crystal  case  functional  remark  vertical level above valence band of amorphous ZrO2 (charge +1 to 0) [eV]  relaxation energy after the vertical transition (charge +1 to 0) [eV]  vertical level above valence band of amorphous ZrO2 (charge 0 to +1) [eV]  relaxation energy after the vertical transition (charge 0 to +1) [eV]  mass-weighted displacement ΔQ between the charge states (+1/0) [amu^½ Å]
V_O near the a-ZrO2/a-Al2O3 interface  distance to interface 1 = 0.1 Å, in a-Al2O3, nearest neighbors 2 × Al, 1 × Zr  HSE06  one site in one model; a metastable level; this method missed its lab check; includes rebonding  5.17  1.69  1.47  2.01  8.5